Computed values

| Compound | System | Method | Remark | Result |
|---|---|---|---|---|
| HfF adsorbed on HfN(100) exposing both Hf and N atoms | - | r2SCAN+rVV10//rev-vdW-DF2 | the same calculation in rev-vdW-DF2 missed its lab check; the program warned about an electronic state | formation energy, ΔE_form, using solid Hf, HF gas and H2 gas as references -0.97 eV |
| Mo/N-terminated β-Mo2N(001) with adsorbed Mo(NH2)F4 | - | rev-vdW-DF2 | this method missed its lab check | reaction energy to form it from solid molybdenum and gaseous HF, NH3 and H2 -6.18 eV |
| CH3CO adsorbed on Ru(10-11) | - | RPBE//rev-vdW-DF2 | the same calculation in rev-vdW-DF2 missed its lab check | formation energy (gas-phase references: CH4, H2O, H2) 2.01 eV |
| NH2 adsorbed on O-precovered Mo(110) with 10.7 O atoms per nm² | 1.12 nm² of surface per periodic cell | r2SCAN+rVV10//rev-vdW-DF2 | the same calculation in rev-vdW-DF2 missed its lab check on clean surfaces; the layer has a lower arrangement that the search missed | reaction energy of formation from gaseous NH3 and gaseous H2 -1.28 eV; adsorption energy difference from the bare surface (positive if weaker) 0.02 eV |
| Nb(CO)3 adspecies on the Si termination of NbSi2(10-12) | - | r2SCAN+rVV10//rev-vdW-DF2 | the same calculation in rev-vdW-DF2 missed its lab check | reaction energy to form it from solid niobium and gaseous CH4, H2O and H2 4.68 eV |
| substitutional F on the O site in amorphous In-Zn-O (In:Zn = 5:1) | at an O site with original bond lengths of 1.87 and 1.91 Å (Zn–O) and 2.03 Å (In–O), EF at the CBM, relative to ½F2 and ½O2 | HISS | a learned potential made the glass; not checked against measurements; one site in one model; includes a lasting rearrangement of the glass | E^f (q = -1) 0.76 eV |
| interstitial fluorine in amorphous indium zinc oxide (In:Zn = 1:3) | site occupied as fluoride at defect charge -1, F sitting 2.04 and 2.36 Å from two Zn cations and 2.31 Å from one In, electron chemical potential at the CBM, ½F2 reference state | r2SCAN | a learned potential made the glass; not checked against measurements; one site in one model | E^f (q = -1) -2.93 eV |
| nitrogen incorporated in place of oxygen in an amorphous InGaZnO4 network quenched at 270 kelvin per picosecond | O site originally coordinated by Ga (1.89 Å) and three Zn (2.04, 2.04, 2.10 Å), EF at the CBM, referenced to ½N2 and ½O2 | HSE06 | a learned potential made the glass; not checked against measurements, and a related check on crystals missed; one site in one model; may include the glass's own relaxation | E^f (q = +1) 5.39 eV; E^f (q = -1) 4.05 eV |